Within optB86b-vdW, Ta3Mo3Pt2 [R32] (remark: doubtful) is found to have a mixing enthalpy with respect to Pm-3n Mo3Pt and Pm-3n Ta3Pt of -49.03 meV atom⁻¹.